Formula & Space group & Method & Remark & Result & expt. \\
\hline
TaMoPd2 & Cmmm & PET-OMAD-S (machine-learned potential) & - & formation energy -0.18 eV per atom & - \\
Al3Ni2 & Cmmm & r²SCAN & - & formation energy -0.54 eV per atom & Al3Ni2 (P-3m1): formation enthalpy -67.5 kcal/mol (298 K) \\
Hg$_{2}$SSe & P$\bar{4}$m2, #115 & PBEsol & - & calculated band gap 0.00 eV & - \\
CaScTaCu$_{2}$ & I$\bar{4}$m2, #119 & r²SCAN & doubtful: two programs disagree under PBEsol & ρ$_{0λ}$ along c 20.83 10⁻¹⁶ Ω m² & - \\